Simulation summary

## GaN
r2SCAN's bands and phonons, by Fröhlich's formula results
larger of the electron and hole Fröhlich coupling constants, using r2SCAN phonons: 1.1

## MgAl2O4 spinel
r2SCAN's bands and phonons, by Fröhlich's formula results
larger of the electron and hole Fröhlich coupling constants, using r2SCAN phonons: 7.2

## Ca2CdN2 (I4/mmm, no. 139)
r2SCAN's bands and phonons, by Fröhlich's formula results
larger of the electron and hole Fröhlich coupling constants, using r2SCAN phonons: 1.5